DFT results

According to DFT (PBEsol), TaRu2VO8 in Cmm2 (in the VNb2TaO8 lattice) has a calculated band gap of 0.0 eV.